DFT (LDA) predicts that a sheet of Re2SeS3 has an E_f of -0.45 eV atom⁻¹.

MACE-MPA-0 (machine-learned potential) gives Na3PtO2 (sodium platinum oxide) (P42/mnm, no. 136) an E_f of -1.11 eV atom⁻¹.

rev-vdW-DF2 gives B2NAs (C2/m, no. 12) an E_f of -0.12 eV atom⁻¹.

DFT-r2SCAN predicts that Te2Ta2O9 (Fdd2, no. 43) (remark: doubtful: it includes the strain energy of another functional's geometry) has an E_f of -2.12 eV atom⁻¹.

DFT-PBE predicts that HfW2TiSi4 (hafnium tungsten titanium silicide) (Pm, no. 6) (remark: doubtful: it includes the strain energy of another functional's geometry) has an E_f of -0.38 eV atom⁻¹.

TPSS gives Ge3Sn (P3m1, no. 156) (remark: doubtful: it includes the strain energy of another functional's geometry) an E_f of 0.08 eV atom⁻¹.

SevenNet-l3i5 (machine-learned potential) gives ScYAlN3 (scandium yttrium aluminum nitride) (Imm2, no. 44) an E_f of -1.45 eV atom⁻¹.

DFT-r2SCAN predicts that Sn4S3Se (C2/m, no. 12) has an E_f of -0.39 eV atom⁻¹.

MACE-MPA-0 (machine-learned potential) gives the Co-In-Cu compound CoInCu (P3m1, no. 156) an E_f of 0.41 eV atom⁻¹.

DFT-PBEsol gives the Au-Ag-Sn compound Au3Ag3Sn2 (Pmm2, no. 25) an E_f of 0.03 eV atom⁻¹.

MACE-MPA-0 (machine-learned potential) predicts that the Th-Ir-Al compound ThIrAl (P-62m, no. 189) has an E_f of -0.97 eV atom⁻¹.

DFT-PBE predicts that HfSiC2 (P3m1) (P3m1 order with 12% unlike pairs) has an E_f of -0.15 eV atom⁻¹.